First-principles data

[PET-OMat-S (machine-learned potential)] monoclinic CuMnSi₂ in P2₁: formation energy = -0.2 eV/atom